First-principles data

ZnO, sheet by PBEsol → VBM depth below vacuum 4.42 eV
HgCl2, sheet by PBE0@PBE → VBM depth below vacuum 8.88 eV
HfSe₂ (hafnium diselenide), free-standing 2D crystal, ε_yy = +2.4%, other strain components zero, y in-plane and ⊥ shortest lattice vector by HSE06@PBE → VBM depth below vacuum 5.86 eV
Sb2SeTe2, sheet, -1.5% biaxial strain in its plane by PBE+D3(BJ) (remark: doubtful) → VBM depth below vacuum 4.73 eV
Hf2 S4 Se3 Te1 Ti2, free-standing 2D crystal, +1.5% uniaxial strain along the shortest lattice vector by r2SCAN (remark: doubtful) → VBM depth below vacuum 5.71 eV
Pb1 S2 Se2 Sn3, free-standing 2D crystal, in-plane ε_xx = ε_yy = -1.5% by PBEsol (remark: doubtful) → VBM depth below vacuum 4.29 eV
SnSSe, sheet by HSE03 (remark: doubtful) → VBM depth below vacuum 6.42 eV
MoS₂ (molybdenum disulfide), free-standing 2D crystal, +0.75% uniaxial strain along the shortest lattice vector by HSE06 → VBM depth below vacuum 6.31 eV